PtPdNi2 [R3m] / PBEsol / net magnetic moment μ 0.50 μB per atom
ordered Ti₅Ge₁.₅Si₁.₅ [P6̄2m], neutral germanium monovacancy (VGe), 32 atoms per supercell / r2SCAN / mean radial shift ⟨Δr⟩ of the defect's first neighbours (negative if inward) -0.026 angstrom / largest displacement magnitude among host-lattice atoms 0.090 angstrom
LaPtRhGe₂ [P4/nmm], (100) facet, film thickness 8.5 Å / PBEsol / vacuum work function 4.09 eV
Mn₃Fe₃Ni₄ [P4/mmm], (110) facet, film thickness 5.2 Å / PET-OMat-S (machine-learned potential) / E_surf 2.32 J m-2
LiZrPtGa [F4̄3m], (110) facet, film thickness 8.9 Å / PBEsol / E_surf 1.79 J m-2
BaPtGa₂ [R3̄m], substitutional strontium impurity at the barium site (SrBa), 1 in every 8 substituted / r2SCAN / lattice constant a 4.297 angstrom / c-axis length 17.97 angstrom / doped-site bond distance d_avg, averaged over the 20 nearest neighbours 3.824 angstrom / relative change in mean atomic volume -0.852 %
Hf₂Fe₃Sn [P6₃/mmc], neutral tin monovacancy (VSn), 36 atoms per supercell / MS-PBEl / density of electronic states g(E) within roughly 0.4 eV on either side of the Fermi level 0.647 states/eV per atom / spin polarisation near the Fermi level -21.28 % / net μ_spin per cell 27.05 μ_B / highest spin magnetic moment among all atomic sites 2.154 μ_B
Mn₂Bi₃ [R3̄c], (0001) facet, film thickness 8.7 Å / HSE12 (remark: doubtful: it includes the strain energy of another functional's geometry) / E_surf 0.70 J m-2
Ru6CoAg [P4/mmm], neutral Ag-on-Co antisite, 32-atom cell, from the pure elements / BEEF-vdW (remark: doubtful: it includes the strain energy of another functional's geometry) / formation enthalpy 2.52 eV
Hf₄NiAl [I422], neutral hafnium on the nickel site (HfNi), vs. pure elements, 24 atoms/cell / PBEsol / formation enthalpy 1.90 eV
Co3Ag2Cu2 [I4mm], (100) surface, 6.6 Å film / HISS (remark: doubtful: it includes the strain energy of another functional's geometry) / E_surf 1.11 J m-2
Hf5Te8 [C2/m], neutral Hf vacancy (site 3 of 3), 26-atom cell / r2SCAN / density of electronic states g(E) within roughly 0.4 eV on either side of the Fermi level 0.338 states/eV per atom